Calculated properties

GGA-PBE run on NaNbO₃ (space group P4mm) (remark: doubtful: it includes the strain energy of another functional's geometry) finished: E − E(Pm3̄m) = -9.05 meV atom⁻¹
HSE run on PbSnO₃ (space group P4mm) (remark: doubtful: it includes the strain energy of another functional's geometry) finished: E − E(Pm3̄m) = -25.14 meV atom⁻¹